Q: What does r2SCAN+rVV10 give for I4/mcm W5Si3(110) on P-3m1 SiTe2(10-10)?
A: The interfacial work of separation is 2.49 J/m², the smallest cross-interface atomic separation is 2.49 Å and the interfacial contact potential is 0.29 eV.